First-principles data

Task: estimate the LDA result for polar Pca2₁ Hf₀.₂₅Zr₀.₇₅O₂ containing Sr on 3.12% of cation sites together with compensating O-site vacancies on 1.56% of O sites (cell and ions relaxed to zero stress, single Zr₂₄Hf₇SrO₆₃ SQS cell, single-domain state, 1 along the long axis, 3 along P measured from the fluorite phase) (remark: not checked against measurements).
Answer: e33 -1.69 C m⁻², e31 -1.04 C m⁻², e32 -1.71 C m⁻², e15 -0.15 C m⁻² and e24 0.69 C m⁻²

Task: estimate the ωB97X-D3(BJ) result for gaseous PCl2(OSiMe3)⁻ (doublet, anion of: dichloro(trimethylsiloxy)phosphine).
Answer: minimum P–Cl distance between central atom and ligand 2.396 Å, longest P–Cl distance from the central atom to a ligand 2.418 Å, P–O interatomic distance 1.615 Å, angle subtended at P by two Cl atoms 162 deg, smallest angle subtended at phosphorus by its chlorine and oxygen neighbours 90 deg and largest Cl–P–O bond angle 91 deg

Task: estimate the r2SCAN+rVV10//rev-vdW-DF2 result for the dissociation step *CH₃C(N)NC(CH₂)CH₂ → *CH₂C(CH₂)N + *CH₃CN on the (111) facet of Cu (remark: the same calculation in rev-vdW-DF2 missed its lab check).
Answer: activation energy (E_a) relative to the adsorbed reactant state 1.25 eV

Task: estimate the ωB97M-V//r2SCAN+rVV10 result for the reaction [C4H9O3P]H* + Ru(EtCp)2 → [C4H9O3P]Ru(EtCp)* + EtCpH (Ru(EtCp)2 = bis(ethylcyclopentadienyl)ruthenium) at a full inhibitor layer of butylphosphonic acid (bound by BuPO3H2 + OH* → PC4H10O3* + H2O; 3.3 per nm²), less one molecule per cell, on amorphous HfO₂ with 6.7×10¹⁴ OH/cm² (1.19 nm² periodic slab model) (remark: not checked against measurements; one patch of a glass that a learned potential made).
Answer: energy of the adsorbed products relative to the separated reactants 0.63 eV and reaction energy including product desorption, relative to the separated reactants 1.34 eV